First-principles data

NiCu (space group Pm-3m) by LDA (remark: doubtful) -> density of electronic states g(E) within roughly 0.2 eV on either side of the Fermi level 1.256 states/eV per atom